When a Zn atom (bonded to 4 O; 2.85 Å from the defect) at an O vacancy holding one H (charge +1; as H on metal; the missing O was bonded to 1 In, 1 Ga and 2 Zn; nearest metals Zn at 1.9 Å, Zn at 2.0 Å, Ga at 2.4 Å, In at 2.4 Å and Zn at 2.9 Å) in amorphous oxide with a metal composition of In:Ga:Zn = 1:3:6 is calculated with r2SCAN meta-GGA (remark: such values missed their lab check; a learned potential made the glass), the C_Q (e²qQ/h) of ⁶⁷Zn is 30.0 MHz and the asymmetry parameter η of the electric field gradient tensor is 0.20.
When a Zn atom (bonded to 4 O; to 5 O without the defect; 3.01 Å from the defect) at an O vacancy holding two H (charge 0; as two H on metals; the missing O was bonded to 2 Ga and 1 Zn; nearest metals Ga at 1.8 Å, Zn at 2.0 Å, Zn at 3.0 Å, Zn at 3.1 Å and Ga at 3.2 Å) in amorphous gallium-zinc oxide (1:1 Ga:Zn) is calculated with HSE06 on r²SCAN geometries (remark: such values missed their lab check; a learned potential made the glass; includes a lasting rearrangement of the glass), the C_Q (e²qQ/h) of ⁶⁷Zn is 36.3 MHz.
We ran HSE06 on r²SCAN geometries on a Zn atom (bonded to 4 O; 3.07 Å from the defect) at an O vacancy (charge 0; the missing O was bonded to 2 In and 1 Ga; nearest metals Ga at 1.5 Å, In at 1.7 Å, In at 2.5 Å, Ga at 2.8 Å and Zn at 3.1 Å) in amorphous oxide with a metal composition of In:Ga:Zn = 2:3:1 (remark: such values missed their lab check; a learned potential made the glass) and found that its C_Q (e²qQ/h) of ⁶⁷Zn is -22.0 MHz.
When a Zn atom (bonded to 4 O at 1.95 to 2.05 Å) in amorphous indium-zinc oxide (1:5 In:Zn) (quenched sample no. 6, free of defects) is calculated with LAK on r²SCAN geometries (remark: such values missed their lab check; a learned potential made the glass), the C_Q (e²qQ/h) of ⁶⁷Zn is 15.8 MHz.